| compound | symmetry | case | theory | remark | result |
|---|---|---|---|---|---|
| orthorhombic BaCo2Ga5 | Immm | (100) slab, 10.1-Å-thick slab | N12 | - | mean density of states in a window of roughly ±0.2 eV centred on E_F 0.679 states/eV per atom |
| tetragonal Hf4GeSi | P4/mcc | (101) slab, 10.2-Å-thick slab | LDA | - | mean density of states in a window of roughly ±0.2 eV centred on E_F 0.677 states/eV per atom |
| BaSr8Ca4 | - | (100) slab, roughly 7 angstroms thick, using the ordered phase's crystallographic axes, outermost calcium atoms replaced by lithium | HISS | doubtful | mean density of states in a window of roughly ±0.2 eV centred on E_F 0.880 states/eV per atom |
| cubic Mn3Pt | Pm-3m | (111) slab, 6.2-Å-thick slab | mBEEF | - | mean density of states in a window of roughly ±0.2 eV centred on E_F 1.122 states/eV per atom; degree of spin polarisation around E_F -29.70 %; maximum spin magnetic moment on a single atom 3.652 μB |
| LaAuGe | - | (11-20) slab, roughly 9 angstroms thick, using the ordered phase's crystallographic axes, outermost gold atoms replaced by copper | PBEsol | - | mean density of states in a window of roughly ±0.2 eV centred on E_F 0.639 states/eV per atom |
| In2AlNAs2 | P3m1 | - | r2SCAN+D3(BJ)-ATM | - | mean density of states in a window of roughly ±0.2 eV centred on E_F 0.099 states/eV per atom |
| orthorhombic Fe3B | Pnma | (010) slab, 13.0-Å-thick slab | r²SCAN | - | mean density of states in a window of roughly ±0.2 eV centred on E_F 0.499 states/eV per atom; degree of spin polarisation around E_F -40.57 %; maximum spin magnetic moment on a single atom 2.826 μB |
| orthorhombic VW3N4 | Imm2 | (100) slab, 7.1-Å-thick slab | PBEsol | - | mean density of states in a window of roughly ±0.2 eV centred on E_F 0.537 states/eV per atom |
| tetragonal Y4ScCu5 | P4/mmm | (101) slab, 13.3-Å-thick slab | PBEsol | - | mean density of states in a window of roughly ±0.2 eV centred on E_F 0.769 states/eV per atom |
| cubic MgYPdAu | F-43m | (110) slab, 4.8-Å-thick slab | rMS-RPBEl | - | mean density of states in a window of roughly ±0.2 eV centred on E_F 0.557 states/eV per atom |
| cubic LaRhSi | P2_13 | (001) slab, 12.7-Å-thick slab | r²SCAN | - | mean density of states in a window of roughly ±0.2 eV centred on E_F 0.559 states/eV per atom |
| hexagonal CoIn8 | P-62m | - | HSE06 | - | mean density of states in a window of roughly ±0.2 eV centred on E_F 0.361 states/eV per atom |
| Hf2IrSi2 | - | (100) film, about 8 Å thick (on the ordered crystal's own axes) | HSE06 | - | mean density of states in a window of roughly ±0.2 eV centred on E_F 0.544 states/eV per atom |
| Pt4Sn | I4/m | (101) surface, 10.2 Å film | PBEsol | - | mean density of states in a window of roughly ±0.2 eV centred on E_F 0.903 states/eV per atom |
| cubic V2MoMn | Fm-3m | (110) slab, 4.2-Å-thick slab | optB86b-vdW | - | mean density of states in a window of roughly ±0.2 eV centred on E_F 1.136 states/eV per atom |
| tetragonal Nb3IrPt2 | P4/mmm | (110) slab, 4.0-Å-thick slab | HISS | - | mean density of states in a window of roughly ±0.2 eV centred on E_F 0.741 states/eV per atom |
| cubic CrAl12 | Im-3 | (001) slab, 11.2-Å-thick slab | rVV10 | - | mean density of states in a window of roughly ±0.2 eV centred on E_F 0.479 states/eV per atom |
| Sc2IrAl | P4/mmm | (110) surface, 11.6 Å film | r2SCAN+rVV10 | - | mean density of states in a window of roughly ±0.2 eV centred on E_F 0.555 states/eV per atom |
| orthorhombic Sc3Ru2Co | Cmmm | - | LDA | - | mean density of states in a window of roughly ±0.2 eV centred on E_F 0.788 states/eV per atom |
| Au2Ag | I4/mmm | (001) surface, 12.3 Å film | LDA | doubtful: the k-mesh, or the interpolation on it, may be too coarse | mean density of states in a window of roughly ±0.2 eV centred on E_F 0.306 states/eV per atom |
| Hf2NiZnN | P4/nmm | (101) surface, 13.0 Å film | r²SCAN | - | mean density of states in a window of roughly ±0.2 eV centred on E_F 0.522 states/eV per atom |
| tetragonal CaPd4P2 | P4_2/mnm | (001) slab, 5.5-Å-thick slab | r2SCAN+D3(BJ) | doubtful | mean density of states in a window of roughly ±0.2 eV centred on E_F 0.728 states/eV per atom |
| MnPd4 | I4/m | (001) surface, 5.9 Å film | r²SCAN | not the ground state | mean density of states in a window of roughly ±0.2 eV centred on E_F 0.909 states/eV per atom; degree of spin polarisation around E_F -1.69 %; maximum spin magnetic moment on a single atom 4.413 μB |
| Cu2MoCl6 | R-3 | sheet, 1 layer | LDA | - | mean density of states in a window of roughly ±0.2 eV centred on E_F 0.530 states/eV per atom; degree of spin polarisation around E_F 99.99 %; maximum spin magnetic moment on a single atom 1.656 μB |